First-principles data

LAK on r2SCAN geometries predicts that an In atom (bonded to 5 O; 2.62 Å from the defect) at interstitial H (charge +1; as a hydroxyl; nearest metals Zn at 2.4 Å, Zn at 2.5 Å, In at 2.6 Å, In at 2.7 Å and In at 2.9 Å) in amorphous ternary oxide containing indium and zinc in a mole ratio of 2 to 1 (remark: such values missed their lab check, which had only other elements; a learned potential made the glass) has a QCC C_Q for In-115 of 192 MHz. LAK predicts that SrHg in Pm-3m, no. 221 (r2SCAN structure) has a ⟨v<sub>F</sub>⟩ of 8.16 ×10⁵ m/s.